First-principles data

We ran HSE06 on r²SCAN geometries on a Zn atom (bonded to 4 O; 2.48 Å from the defect) at two interstitial H from a split H2 (charge 0; as one H on metal and a hydroxyl; the metals nearest to either H are Zn at 1.6 Å, Zn at 1.9 Å, Ga at 2.3 Å, Zn at 2.5 Å and In at 2.7 Å) in amorphous In-Ga-Zn-O (In:Ga:Zn = 3:1:2) (remark: such values missed their lab check; a learned potential made the glass; includes a lasting rearrangement of the glass; the sign means little, as η is near 1) and found that its QCC C_Q for Zn-67 is -26.4 MHz.

We ran r²SCAN on a Zn atom (bonded to 4 O; 3.50 Å from the defect) at an O vacancy holding one H (charge -1; as H on metal; the missing O was bonded to 1 In and 2 Ga; nearest metals In at 1.8 Å, Ga at 1.8 Å, Ga at 2.4 Å, Ga at 3.2 Å and Ga at 3.3 Å) in amorphous In-Ga-Zn-O (In:Ga:Zn = 1:4:1) (remark: such values missed their lab check; a learned potential made the glass; metals trap two of the electrons, and in HSE06 such forms are almost never as stable as charge +1) and found that its QCC C_Q for Zn-67 is 22.2 MHz and its asymmetry parameter of the nuclear quadrupole interaction is 0.64.

We ran r²SCAN on a Zn atom (bonded to 4 O; 3.57 Å from the defect) at an O vacancy (charge 0; the missing O was bonded to 1 Ga and 2 Zn; nearest metals Zn at 1.3 Å, Ga at 1.6 Å, Zn at 1.7 Å, Zn at 3.4 Å and Ga at 3.5 Å) in amorphous gallium zinc oxide with an atomic Ga:Zn ratio of 1:2 (remark: such values missed their lab check; a learned potential made the glass) and found that its QCC C_Q for Zn-67 is 32.8 MHz and its asymmetry parameter of the nuclear quadrupole interaction is 0.36.

When a Zn atom (bonded to 4 O; 3.39 Å from the defect) at interstitial H (charge -1; as H on metal; nearest metals Zn at 1.6 Å, Zn at 1.7 Å, Ga at 3.3 Å, Zn at 3.4 Å and Zn at 3.5 Å) in amorphous gallium zinc oxide with an atomic Ga:Zn ratio of 1:5 is calculated with LAK on r²SCAN geometries (remark: such values missed their lab check; a learned potential made the glass; usually not the lowest form at this charge; includes a lasting rearrangement of the glass), the QCC C_Q for Zn-67 is 18.2 MHz.